Calculations on the (110) facet of CuGeO<sub>3</sub> [P2<sub>1</sub>/c, monoclinic] with r2SCAN+U yield a specific surface energy of 0.95 J m-2.
With DFT-r2SCAN, we obtain for the (001) facet of zirconium germanide Zr<sub>2</sub>Ge [I4/mcm, tetragonal] a specific surface energy of 2.01 J m-2.